Computed values

HSE06 gives the vacancy-lithium pair (V_O–Li_Mg) in B1 MgO (charge 0, spin 1/2, about C4v symmetry, nucleus: O with 5 Mg at 2.06 to 2.10 Å and 1 Li at 2.15 Å, 4.78 Å from the atom with the most spin, mean of 4 alike) an isotropic ¹⁷O HFCC of -10.6 MHz, an electron–nuclear dipolar coupling constant T for ¹⁷O (A∥ = A_iso + 2T) of -2.12 MHz, a ¹⁷O quadrupole coupling constant of -0.51 MHz, an asymmetry parameter of the electric-field-gradient (EFG) tensor of 0.51, an atomic spin population (Voronoi partitioning) of 0.013 electrons and a l = 0 projected spin population in the atom's PAW sphere of 0.001 electrons. HSE06 predicts that Al on Y's site in cubic Y2O3 (Ia-3) (charge -1, spin 1/2, on the Y site with 6 O at a mean 2.28 Å, about C1 symmetry, nucleus: O with 4 Y at 2.21 to 2.28 Å, 4.14 Å from the atom with the most spin) has an isotropic ¹⁷O HFCC of -14.9 MHz, an electron–nuclear dipolar coupling constant T for ¹⁷O (A∥ = A_iso + 2T) of -2.96 MHz, an atomic spin population (Voronoi partitioning) of 0.063 electrons, a l = 0 projected spin population in the atom's PAW sphere of 0.002 electrons and a l = 1 component of the spin population in the atom's PAW sphere of 0.011 electrons. r2SCAN on HSE06 geometries predicts that the silicon-carbon pair (Si_Al–C_Al) in sapphire (Al2O3) (charge +1, spin 1/2, about C3 symmetry, nucleus: O with 1 C at 1.39 Å and 3 Al at 1.97 to 2.17 Å, 1.39 Å from the atom with the most spin, mean of 3 alike) (remark: in a test radical the isotropic part was over 25% off the all-electron value) has an isotropic ¹⁷O HFCC of -22.4 MHz and an electron–nuclear dipolar coupling constant T for ¹⁷O (A∥ = A_iso + 2T) of -13.6 MHz. HSE06 gives the fluorine-aluminum pair (F_O–Al_Ge) in alpha-quartz GeO2 (charge -1, spin 1/2, about C1 symmetry, nucleus: O with 2 Ge at 1.72 to 1.79 Å, 1.79 Å from the atom with the most spin) (remark: this charge is never the stable one) an isotropic ¹⁷O HFCC of -96.1 MHz, an electron–nuclear dipolar coupling constant T for ¹⁷O (A∥ = A_iso + 2T) of -10.1 MHz, a ¹⁷O quadrupole coupling constant of -7.92 MHz, an asymmetry parameter of the electric-field-gradient (EFG) tensor of 0.42, an atomic spin population (Voronoi partitioning) of 0.067 electrons and a l = 0 projected spin population in the atom's PAW sphere of 0.011 electrons. PBEsol on HSE06 geometries gives the sulfur-iron pair (S_O–Fe_Ga) in β-Ga2O3 (C2/m) (charge 0, spin 5/2, on the O site with 3 Ga at a mean 1.91 Å and the Ga site with 6 O at a mean 2.00 Å, about C1 symmetry, nucleus: O with 2 Ga at 1.84 Å and 1 Fe at 1.94 Å, 1.94 Å from the atom with the most spin) an isotropic ¹⁷O HFCC of -17.1 MHz, an electron–nuclear dipolar coupling constant T for ¹⁷O (A∥ = A_iso + 2T) of -1.13 MHz, a ¹⁷O quadrupole coupling constant of 5.24 MHz and an atomic spin population (Voronoi partitioning) of 0.160 electrons. r2SCAN on HSE06 geometries predicts that an oxygen monovacancy in indium gallium zinc oxide (InGaZnO4) (P2/m) (Ga and Zn ordered in rows, charge +1, spin 1/2, on the O site with 3 In and 1 Zn at a mean 2.12 Å, about Cs symmetry, nucleus: O with 1 Zn at 2.03 Å and 3 In at 2.13 to 2.19 Å, 3.94 Å from the atom with the most spin) (remark: this charge is never the stable one; in a test radical the isotropic part was over 25% off the all-electron value) has an isotropic ¹⁷O HFCC of -66.9 MHz and an electron–nuclear dipolar coupling constant T for ¹⁷O (A∥ = A_iso + 2T) of -9.75 MHz. DD-PBE0 on HSE06 geometries gives the vacancy-sulfur pair (V_O–S_O) in wurtzite ZnO (P63mc) (charge +1, spin 1/2, about Cs symmetry, nucleus: O with 4 Zn at 1.94 to 1.99 Å, 4.73 Å from the atom with the most spin, mean of 2 alike) (remark: this charge is never the stable one) an isotropic ¹⁷O HFCC of -15.1 MHz, an electron–nuclear dipolar coupling constant T for ¹⁷O (A∥ = A_iso + 2T) of -3.63 MHz, a ¹⁷O quadrupole coupling constant of -0.84 MHz and an atomic spin population (Voronoi partitioning) of 0.023 electrons. PBEsol on HSE06 geometries gives Ca on Hf's site next to interstitial Cu in monoclinic HfO2 (P21/c) (charge +2, spin 1/2, about C1 symmetry, nucleus: O with 3 Hf at 2.12 to 2.16 Å and 1 O at 2.30 Å, 2.3 Å from the atom with the most spin) an isotropic ¹⁷O HFCC of -36.3 MHz, an electron–nuclear dipolar coupling constant T for ¹⁷O (A∥ = A_iso + 2T) of -58.8 MHz, a ¹⁷O quadrupole coupling constant of -5.85 MHz and an atomic spin population (Voronoi partitioning) of 0.380 electrons. r2SCAN on HSE06 geometries predicts that the hafnium-carbon pair (Hf_Si–C_Si) in α-quartz SiO2 (P3221) (charge +1, spin 1/2, about C1 symmetry, nucleus: O with 1 Si at 1.68 Å, with the most spin) (remark: in a test radical the isotropic part was over 25% off the all-electron value) has an isotropic ¹⁷O HFCC of -96.4 MHz and an electron–nuclear dipolar coupling constant T for ¹⁷O (A∥ = A_iso + 2T) of -130 MHz. DD-PBE0 on HSE06 geometries predicts that the hydrogen-yttrium pair (H_i–Y_Zr) in ZrSiO4 (I41/amd) (charge -1, spin 1/2, about C1 symmetry, nucleus: O with 1 Si at 1.61 Å and 2 Zr at 2.16 to 2.20 Å, 2.16 Å from the atom with the most spin) (remark: this charge is never the stable one) has an isotropic ¹⁷O HFCC of 5.30 MHz, an electron–nuclear dipolar coupling constant T for ¹⁷O (A∥ = A_iso + 2T) of -2.14 MHz and an atomic spin population (Voronoi partitioning) of 0.042 electrons. DD-PBE0 on HSE06 geometries gives a platinum atom occupying a titanium lattice site in tetragonal TiSrO3 (charge -1, spin 1/2, about C1 symmetry, nucleus: O with 1 Ti at 1.92 Å, 1 Pt at 2.00 Å and 4 Sr at 2.63 to 2.90 Å, 2.0 Å from the atom with the most spin) (remark: some of the distortion may be the host's own) an isotropic ¹⁷O HFCC of -12.9 MHz, an electron–nuclear dipolar coupling constant T for ¹⁷O (A∥ = A_iso + 2T) of -2.27 MHz, a ¹⁷O quadrupole coupling constant of -5.83 MHz and an atomic spin population (Voronoi partitioning) of 0.012 electrons. HSE06 gives Hf on Zr's site next to N on O's site in monoclinic ZrO2 (P21/c) (charge 0, spin 1/2, on the O site with 3 Zr at a mean 2.09 Å, about C1 symmetry, nucleus: O with 3 Zr at 2.04 to 2.17 Å, 2.79 Å from the atom with the most spin) (remark: this charge is never the stable one) an isotropic ¹⁷O HFCC of -11.4 MHz, an electron–nuclear dipolar coupling constant T for ¹⁷O (A∥ = A_iso + 2T) of -5.62 MHz, an atomic spin population (Voronoi partitioning) of 0.033 electrons, a l = 0 projected spin population in the atom's PAW sphere of 0.002 electrons and a l = 1 component of the spin population in the atom's PAW sphere of 0.028 electrons. DD-PBE0 on HSE06 geometries predicts that W on Hf's site next to interstitial H in HfZrO4 (Pc) (polar orthorhombic phase, Hf and Zr in alternate (001) planes, charge -1, spin 1, about C1 symmetry, nucleus: O with 2 Zr at 2.01 to 2.14 Å, 1 W at 2.05 Å and 1 H at 2.30 Å, 2.05 Å from the atom with the most spin) has an isotropic ¹⁷O HFCC of -5.07 MHz, an electron–nuclear dipolar coupling constant T for ¹⁷O (A∥ = A_iso + 2T) of 3.44 MHz and an atomic spin population (Voronoi partitioning) of 0.099 electrons. r2SCAN on HSE06 geometries gives the zinc-nitrogen pair (Zn_In–N_O) in bixbyite In2O3 (Ia-3) (charge +3, spin 1/2, on the In site with 6 O at a mean 2.19 Å, about C1 symmetry, nucleus: O with 1 N at 1.33 Å and 2 In at 2.29 to 2.31 Å, 1.33 Å from the atom with the most spin, mean of 2 alike) (remark: in a test radical the isotropic part was over 25% off the all-electron value) an isotropic ¹⁷O HFCC of -26.5 MHz and an electron–nuclear dipolar coupling constant T for ¹⁷O (A∥ = A_iso + 2T) of -27.9 MHz.